DFT results

When a sheet of TaS2 (two layers, turned 180°, S over Ta) is calculated with r2SCAN+D3(BJ), the vacuum work function is 6.07 eV. When a two-dimensional (2D) nanosheet of GaNi3Te2 (two layers, turned 180°, Te over Te) is calculated with r2SCAN+rVV10, the vacuum work function is 4.41 eV.